Computed values

Q: What does CCSD(T)//PBE0-D3(BJ) give for the gas-phase reaction Si3H8 + NH3 → SiH2(SiH3)(NH2) + SiH4 (remark: not checked against measurements; the barrier from the reactants' complex may be much higher)?
A: The one-step enthalpic barrier at 298 K, measured from the isolated reactants is 159.8 kJ mol⁻¹.

Q: What does r2SCAN-D4//PBE0-D3(BJ) give for the gas-phase reaction Rh(Me-amd)3 + H2 → RhH(Me-amd)2 + HMe-amd (Me-amd: N,N'-dimethylacetamidinato) (remark: not checked against measurements; oxidative addition wasn't searched)?
A: The one-step enthalpic barrier at 298 K, measured from the isolated reactants is 84.9 kJ mol⁻¹.

Q: What does PBE0-D3(BJ)//ωB97X-D3(BJ) give for the gas-phase addition of H<sub>2</sub> to RuOF<sub>4</sub> to form RuH(OH)F<sub>4</sub> (remark: not checked against measurements; spin-contaminated)?
A: The activation enthalpy at 298 K relative to the separated reactants on the singlet surface is 185.8 kJ mol⁻¹.

Task: estimate the PBE0-D3(BJ) result for the gas-phase reaction Al(C2H5)3 → AlH(C2H5)2 + C2H4 (remark: the same calculation in ωB97M-V missed its lab check on main-group barriers; the saddle lies below the separated products).
Answer: activation enthalpy ΔH‡ at 298 K, one step 117.6 kJ mol⁻¹ and transition-state entropy relative to reactants at 298 K and 1 bar, one step -20 J/(mol K)